Relaxed structures from a DFT study of Zn on Cu's site next to interstitial H in Cu2O (Pn-3m)

They can include metastable forms, forms that only their symmetry keeps from distorting, and reference structures, such as a clean host or a free molecule. Many lattices were held, and may come from another functional. Learned potentials proposed many of the starting structures, and made any amorphous part.

A supercell with the defect (47 Cu, 1 H, 24 O and 1 Zn atoms), relaxed in r2SCAN:
73
Lattice="8.494 -4.247 -4.247 -8.494 -4.247 -4.247 4.247 4.247 -8.494" pbc="T T T"
O 5.432 -3.103 -15.762
Cu 2.15 -4.226 -14.891
Cu 4.309 -2.056 -14.75
O 3.225 -5.318 -13.866
O -1.153 -1.082 -13.794
O 3.19 -1.022 -13.718
Cu 4.313 -4.281 -12.811
Cu 2.11 -2.159 -12.761
Cu 6.467 -2.108 -12.769
Cu -0.039 -0.096 -12.721
O 5.401 -3.226 -11.769
O 1.021 -3.216 -11.727
O 1.069 0.911 -11.653
Cu 2.088 -4.306 -10.69
Cu 4.236 -2.307 -10.694
Cu 8.504 -2.116 -10.651
Cu 0.016 -6.31 -10.639
Cu -0.017 -2.192 -10.609
Cu 6.346 0.023 -10.619
Cu 8.447 2.14 -10.598
Cu -2.029 -0.014 -10.532
Zn 2.387 0.296 -10.419
O 3.163 -5.381 -9.647
O -1.056 -5.269 -9.564
O 3.109 -1.344 -9.635
O 7.394 -1.097 -9.6
O -0.972 -1.096 -9.486
H 3.302 1.183 -9.436
Cu 4.204 -4.324 -8.564
Cu 6.294 -2.139 -8.552
Cu 2.177 -6.372 -8.462
Cu -2.125 -6.301 -8.476
Cu 2.053 -2.293 -8.492
Cu -2.082 -2.155 -8.466
Cu 4.25 -0.315 -8.473
Cu 8.448 -0.03 -8.536
Cu 6.303 2.059 -8.501
Cu 0.074 -8.254 -8.404
Cu -0.033 -4.24 -8.44
Cu 0.049 0.024 -8.441
Cu 2.153 2.411 -8.448
O -3.172 -3.25 -7.466
O 5.206 -3.204 -7.513
O 5.24 0.948 -7.493
O 1.133 1.154 -7.479
O 0.993 -3.214 -7.312
Cu 6.353 -4.062 -6.378
Cu -4.253 -2.194 -6.432
Cu 4.167 -2.129 -6.436
Cu -2.102 -0.02 -6.377
Cu 2.121 0.044 -6.394
Cu 6.353 -0.004 -6.392
Cu 4.243 2.066 -6.428
Cu -2.126 -4.271 -6.347
Cu 2.138 -4.25 -6.313
Cu -0.053 -2.115 -6.278
O 3.29 -5.29 -5.329
O 3.136 -1.071 -5.337
O -1.123 -1.058 -5.221
Cu 4.327 -4.214 -4.25
Cu 4.234 -0.034 -4.286
Cu 2.15 2.141 -4.296
Cu 0.018 -4.191 -4.191
Cu -2.193 -2.177 -4.222
Cu 2.093 -2.104 -4.232
Cu -0.029 0.018 -4.199
O 5.318 -3.114 -3.152
O 1.071 1.12 -3.215
O 1.03 -3.1 -3.114
Cu -4.216 -2.16 -2.165
Cu 0.053 -1.841 -2.103
Cu 2.075 0.008 -2.137
O -1.01 -0.697 -1.021

A supercell with the defect (47 Cu, 1 H, 24 O and 1 Zn atoms), relaxed in HSE06:
73
Lattice="8.494 -4.247 -4.247 -8.494 -4.247 -4.247 4.247 4.247 -8.494" pbc="T T T"
O 5.419 -3.103 -15.769
Cu 2.141 -4.217 -14.88
Cu 4.293 -2.062 -14.753
O 3.224 -5.321 -13.878
O -1.156 -1.061 -13.787
O 3.19 -1.019 -13.709
Cu 4.309 -4.29 -12.817
Cu 6.464 -2.11 -12.774
Cu 2.117 -2.145 -12.734
Cu -0.039 -0.071 -12.721
O 5.408 -3.241 -11.782
O 1.034 -3.223 -11.72
O 1.074 0.923 -11.644
Cu 2.101 -4.307 -10.676
Cu 4.258 -2.312 -10.703
Cu 0.011 -6.329 -10.642
Cu 0.009 -2.179 -10.612
Cu 8.495 -2.107 -10.647
Cu 6.334 0.034 -10.623
Cu 0.047 2.098 -10.636
Cu -2.038 -0.015 -10.545
Zn 2.339 0.214 -10.417
O 3.176 -5.374 -9.625
O -1.057 -5.29 -9.561
O 3.116 -1.377 -9.636
O 7.39 -1.075 -9.605
O -0.974 -1.097 -9.504
H 3.258 1.157 -9.48
Cu 4.213 -4.304 -8.552
Cu 2.169 -6.365 -8.458
Cu -2.129 -6.317 -8.472
Cu 2.057 -2.304 -8.479
Cu -2.079 -2.16 -8.48
Cu 6.314 -2.129 -8.55
Cu 4.235 -0.259 -8.506
Cu 0.049 0.014 -8.457
Cu 8.455 -0.022 -8.538
Cu 6.301 2.076 -8.5
Cu 2.147 2.365 -8.466
Cu 0.069 -8.277 -8.401
Cu -0.028 -4.264 -8.443
O -3.164 -3.239 -7.457
O 5.22 -3.183 -7.509
O 5.261 0.95 -7.486
O 1.107 1.141 -7.469
O 0.988 -3.229 -7.315
Cu 6.348 -4.077 -6.383
Cu -4.239 -2.183 -6.416
Cu 4.187 -2.119 -6.419
Cu -2.1 -0.027 -6.381
Cu 2.121 0.038 -6.403
Cu 6.357 -0.022 -6.389
Cu 4.253 2.071 -6.436
Cu -4.301 -6.336 -6.342
Cu -2.125 -4.264 -6.336
Cu 2.141 -4.253 -6.316
Cu -0.051 -2.122 -6.285
O 3.29 -5.283 -5.319
O 3.148 -1.055 -5.339
O -1.116 -1.061 -5.229
Cu 4.239 -0.02 -4.277
Cu 2.148 2.144 -4.306
Cu 0.018 -4.188 -4.19
Cu 4.304 -4.196 -4.233
Cu -2.175 -2.165 -4.204
Cu 2.101 -2.088 -4.239
Cu -0.023 0.029 -4.223
O 1.074 1.121 -3.226
O 1.034 -3.088 -3.133
O 5.306 -3.108 -3.135
Cu 0.024 -1.874 -2.096
Cu 2.082 0.028 -2.137
O -1.024 -0.706 -1.017

A supercell with the defect (47 Cu, 1 H, 24 O and 1 Zn atoms), relaxed in PBEsol:
73
Lattice="8.494 -4.247 -4.247 -8.494 -4.247 -4.247 4.247 4.247 -8.494" pbc="T T T"
O 5.406 -3.116 -15.783
Cu 4.298 -2.065 -14.761
O 3.209 -5.316 -13.85
O -1.133 -1.084 -13.81
O 3.19 -1.025 -13.725
Cu 4.295 -4.277 -12.796
Cu 2.115 -2.159 -12.76
Cu 6.448 -2.12 -12.766
Cu -0.039 -0.078 -12.736
O 5.385 -3.228 -11.753
O 1.032 -3.21 -11.715
O 1.056 0.932 -11.662
Cu 2.093 -4.302 -10.675
Cu 4.238 -2.303 -10.663
Cu 0.009 -6.325 -10.633
Cu -0.026 -2.191 -10.611
Cu 8.5 -2.117 -10.644
Cu 6.367 0.025 -10.623
Cu 10.635 0.009 -10.646
Cu -2.048 -0.012 -10.543
Zn 2.414 0.318 -10.453
O 3.164 -5.378 -9.629
O -1.062 -5.275 -9.566
O 3.134 -1.315 -9.605
O 7.404 -1.087 -9.589
O -0.989 -1.091 -9.498
H 3.343 1.176 -9.408
Cu 4.203 -4.307 -8.556
Cu 2.167 -6.376 -8.461
Cu -2.126 -6.315 -8.483
Cu -0.035 -4.242 -8.453
Cu 2.072 -2.293 -8.495
Cu -2.089 -2.149 -8.468
Cu 6.3 -2.123 -8.542
Cu 4.259 -0.264 -8.456
Cu 8.46 -0.022 -8.525
Cu 6.327 2.076 -8.499
Cu 2.145 2.373 -8.46
Cu 0.052 -8.273 -8.425
Cu 0.022 0.021 -8.435
O -3.172 -3.239 -7.457
O 5.214 -3.191 -7.507
O 5.258 0.986 -7.475
O 1.116 1.142 -7.473
O 0.997 -3.217 -7.332
Cu -2.124 -4.272 -6.351
Cu 6.354 -4.066 -6.378
Cu -4.253 -2.188 -6.418
Cu 4.179 -2.112 -6.434
Cu -2.102 -0.022 -6.378
Cu 2.118 0.048 -6.387
Cu 6.359 0.009 -6.386
Cu 4.244 2.083 -6.408
Cu 2.127 -4.256 -6.322
Cu -0.05 -2.121 -6.297
O 3.266 -5.3 -5.327
O 3.147 -1.057 -5.337
O -1.114 -1.066 -5.234
Cu 4.313 -4.231 -4.255
Cu 4.237 -0.022 -4.278
Cu 2.139 2.137 -4.281
Cu 0.029 -4.199 -4.204
Cu -2.189 -2.17 -4.227
Cu 2.107 -2.103 -4.243
Cu -0.025 0.004 -4.205
O 5.318 -3.136 -3.168
O 1.062 1.106 -3.208
O 1.052 -3.111 -3.132
Cu -4.231 -2.158 -2.163
Cu 4.213 -2.117 -2.118
Cu 0.052 -1.876 -2.115
Cu 2.078 -0.006 -2.146
O -1.021 -0.736 -1.036

A supercell with the defect (47 Cu, 1 H, 24 O and 1 Zn atoms), relaxed in RPBE:
73
Lattice="8.494 -4.247 -4.247 -8.494 -4.247 -4.247 4.247 4.247 -8.494" pbc="T T T"
O 5.535 -3.072 -15.692
Cu 2.179 -4.182 -14.886
Cu -0.104 -2.073 -14.798
Cu 4.356 -2.034 -14.721
O 3.312 -5.289 -13.929
O -1.233 -1.042 -13.761
O 3.255 -0.989 -13.667
Cu 4.338 -4.257 -12.794
Cu 2.117 -2.149 -12.797
Cu 6.492 -2.082 -12.74
Cu -0.053 -0.129 -12.683
Cu 4.352 0.081 -12.641
O 0.938 -3.171 -11.821
O 5.412 -3.195 -11.729
O 1.067 0.821 -11.574
O 5.362 1.163 -11.54
Cu 2.025 -4.248 -10.783
Cu 0.031 -6.313 -10.689
Cu 4.199 -2.265 -10.699
Cu 8.54 -2.153 -10.697
Cu -0.093 -2.235 -10.612
Cu 6.381 -0.051 -10.592
Cu 0.05 2.071 -10.64
Cu -2.008 -0.086 -10.493
Zn 2.582 0.488 -10.458
O 3.083 -5.347 -9.745
O 2.975 -1.301 -9.738
O 7.385 -1.237 -9.588
O -1.029 -5.322 -9.541
O -0.995 -1.176 -9.4
H 3.483 1.253 -9.368
Cu 4.134 -4.361 -8.6
Cu 8.406 -0.081 -8.576
Cu 2.179 -6.339 -8.482
Cu 1.984 -2.239 -8.522
Cu 6.256 -2.24 -8.522
Cu 4.206 -0.428 -8.502
Cu 6.291 2.028 -8.456
Cu 2.204 2.516 -8.498
Cu -2.13 -6.306 -8.433
Cu -0.018 -4.258 -8.425
Cu -2.137 -2.22 -8.403
Cu 0.015 0.023 -8.421
Cu 0.152 -8.188 -8.347
O 1.176 1.21 -7.611
O 5.133 -3.294 -7.491
O 5.233 0.828 -7.516
O -3.221 -3.336 -7.416
O 0.98 -3.185 -7.299
Cu 2.1 0.073 -6.487
Cu 4.304 2.029 -6.458
Cu 6.348 -4.067 -6.362
Cu -4.291 -2.201 -6.449
Cu 4.123 -2.166 -6.434
Cu -2.131 -0.052 -6.354
Cu 6.353 -0.077 -6.373
Cu -2.124 -4.299 -6.291
Cu 2.134 -4.232 -6.308
Cu -0.085 -2.107 -6.253
O 3.082 -1.047 -5.398
O 3.309 -5.275 -5.336
O -1.184 -1.097 -5.166
Cu 2.184 2.177 -4.394
Cu 4.189 -0.056 -4.303
Cu 4.316 -4.18 -4.234
Cu -2.258 -2.227 -4.177
Cu 2.107 -2.093 -4.239
Cu -0.035 0.016 -4.233
O 1.093 1.158 -3.313
O 5.279 -3.081 -3.096
Cu 2.088 0.072 -2.18
Cu 0.129 -1.759 -2.112
O -0.914 -0.589 -1.021
